formula  space group  case  method  remark  result
CsBrF  I4/mmm  +1.5% biaxial strain in the (001) plane  PBEsol  doubtful  hole mass (harmonic mean over directions) 2.950 m_e
HfSi4C5  R3m, rhombohedral  -  PBE  -  hole mass (harmonic mean over directions) 0.785 m_e
ordered Ge0.1Si0.9  Imm2, orthorhombic  -  GFN1-xTB (tight binding)  -  hole mass (harmonic mean over directions) 0.284 m_e
AgGaSSe  Pc, monoclinic  P1 ordered phase, 50% dissimilar pairs  PBE  -  hole mass (harmonic mean over directions) 0.208 m_e; energy relative to the I212121 order 3.571 meV/atom
KBiTi2O6  P4/mmm  on the lattice of KBiZr2O6  PBEsol  doubtful  hole mass (harmonic mean over directions) 1.706 m_e
NaMg4LaBi4  P2/m, monoclinic  -  PBEsol  -  hole mass (harmonic mean over directions) 0.159 m_e
Sr3MgPtO6  R-3c, rhombohedral  +1.6% axial strain along [1-100] at fixed cross-section  revPBE  doubtful: the differences between the cells may be largely numerical noise or rounding  hole mass (harmonic mean over directions) 1.808 m_e
Pb3ZrSn2O9  Cmmm, orthorhombic  in the Pb3ZrTi2O9 lattice  PBEsol  -  hole mass (harmonic mean over directions) 0.510 m_e
Ga3ScO6  Cm, monoclinic  4 GPa  optB88-vdW  doubtful  hole mass (harmonic mean over directions) 4.052 m_e
ordered GeS0.25Se0.75  Pm, monoclinic  biaxially strained by -1% in the (001) plane  LDA  doubtful  hole mass (harmonic mean over directions) 0.298 m_e
ScCu2GaO4  C2/m, monoclinic  -  LDA  doubtful  hole mass (harmonic mean over directions) 5.459 m_e
Rb3AgO2  R-3c, rhombohedral  -  PBE  doubtful  hole mass (harmonic mean over directions) 4.445 m_e
TiSi3O8  R3m, rhombohedral  -  PBEsol  -  hole mass (harmonic mean over directions) 1.496 m_e
ordered WSe1.5S0.5  Cm, monoclinic  +3% biaxial strain parallel to (100), zero out-of-plane strain  GFN1-xTB (tight binding)  -  hole mass (harmonic mean over directions) 0.618 m_e; energy relative to the unstrained cell 20.98 meV/atom; mean in-plane stress, positive in tension 5.800 GPa
raspite (PbWO4)  P21/c, monoclinic  -  PBE  -  hole mass (harmonic mean over directions) 0.772 m_e
Pb3SnTi2O9  P4/mmm  -  PBEsol  doubtful  hole mass (harmonic mean over directions) 0.464 m_e
ordered HfS0.5Se1.5  P3m1, trigonal  -  GLLB-SC  -  hole mass (harmonic mean over directions) 0.296 m_e
AgLuS2  R-3m  on the lattice of KLuS2  revTPSS  -  hole mass (harmonic mean over directions) 0.413 m_e
LaAgSeTe  P21/c, monoclinic  -  WC  -  hole mass (harmonic mean over directions) 0.263 m_e
AgBiSeTe  R3m, rhombohedral  biaxially strained by +1.2% in the (11-20) plane  revPBE+D3(BJ)  -  hole mass (harmonic mean over directions) 0.265 m_e; energy relative to the unstrained cell 0.436 meV/atom; mean in-plane stress, positive in tension 0.194 GPa
Zr2SnPtS8  C2/m  -1.2% biaxial strain in the (100) plane  PBE  -  hole mass (harmonic mean over directions) 0.699 m_e; energy relative to the unstrained cell 1.594 meV/atom; mean in-plane stress, positive in tension -0.931 GPa
BaSrHf2O6  P4/mmm  at 12 GPa  LDA  doubtful  hole mass (harmonic mean over directions) 1.123 m_e
SrSnS3  Pnma, orthorhombic  uniaxial strain ∥ [100]: +1.5%  PBE+D3(BJ)  -  hole mass (harmonic mean over directions) 0.839 m_e; energy relative to the unstrained cell 0.880 meV/atom; uniaxial stress, positive in tension 0.796 GPa
ordered InP0.875As0.125  Cm, monoclinic  -3% biaxial strain parallel to (010), zero out-of-plane strain  r²SCAN  -  hole mass (harmonic mean over directions) 0.202 m_e; energy relative to the unstrained cell 25.50 meV/atom; mean in-plane stress, positive in tension -5.484 GPa
W3MoS4Se4  P3m1  -1% biaxial strain in the (0001) plane  GLLB-SC  -  hole mass (harmonic mean over directions) 0.834 m_e
ordered Ga0.5Al0.5P0.5Sb0.5  Pmm2, orthorhombic  -  revPBE  -  hole mass (harmonic mean over directions) 0.173 m_e
ordered NaTa0.5Nb0.5O3  P4/m, tetragonal  -  RPBE  doubtful  hole mass (harmonic mean over directions) 1.711 m_e
LiVO3  R-3, rhombohedral  -  vdW-DF-cx  -  hole mass (harmonic mean over directions) 1.869 m_e
K4SnS4  P-43m, cubic  -  PBE  doubtful  hole mass (harmonic mean over directions) 6.025 m_e
CdIn2Te4  I-4, tetragonal  in the CdGa2Te4 lattice  LDA  -  hole mass (harmonic mean over directions) 0.128 m_e
Cs2SnBr4Cl2  I4/mmm, tetragonal  -  PBEsol  doubtful  hole mass (harmonic mean over directions) 1.042 m_e
KCu2BN2  I4/mmm, tetragonal  -  LDA  -  hole mass (harmonic mean over directions) 1.047 m_e